Computed values

[GW (G0W0@r2SCAN)] ScZn₃AlO₆ in #160: calculated minimum vertical band gap = 4.146 eV
[N12-SX] sodium metatantalate (NaTaO₃) in #65: calculated energy gap = 4.0 eV [expt.: NaTaO3 (orthorhombic, Pnma): band gap 4.1 eV (direct)]
[DFT-PBEsol] AgCuSnTe3 in P21/m: calculated energy gap = 0.0 eV
[rev-vdW-DF2] H₃Se₂ in #1, 2 GPa: calculated energy gap = 1.7 eV
[PET-OMat-S (machine-learned potential)] LaY₄ in #65: V/N = 34 Å3/atom
[WC] Sr2AuSb in Fm-3m: Voigt–Reuss–Hill shear modulus = 25.65 GPa, E_Hill = 64.30 GPa, elastic stiffness c11 = 87.18 GPa, elastic stiffness c12 = 21.52 GPa, elastic stiffness c44 = 21.74 GPa
[DFT-r2SCAN] CuNbO₃ in #14, +2% (001) biaxial strain, out-of-plane dimension fixed: average nearest-neighbor distance = 1.930 Å, shortest bond length from O to its first coordination sphere = 1.907 Å, longest center-to-vertex distance in the O coordination polyhedron = 2.179 Å
[DFT-PBEsol] Zr5Zn4Al in P4/mmm: B0 = 113 GPa
[DFT (LDA)] CuCo₂Al₃ in #139: density of states within about 0.4 eV of the Fermi energy = 0.511 states/eV per atom
[PET-MAD-S 1.6 (machine-learned potential)] TiNiGe in #189, (10-10)-plane biaxial strain: -0.8%: E_strain = 1.350 meV atom⁻¹, ⟨σ∥⟩ (tension positive) = -2.068 GPa
[mTASK] TaMo₂O₈ in #164: reflectance at 589 nm = 3.510 %, n at 589 nm = 1.450, absorption index k at 589 nm = 0.093, n at 193 nm = 2.023, absorption index k at 193 nm = 1.067
[LDA (VWN)] MnIrCoPb in #216: net magnetization = 1.3 μ_B/atom